DFT results

MACE-MPA-0 (machine-learned potential) predicts that GaNiPdAs in Pmn2_1, #31 has a compression modulus of 103 GPa.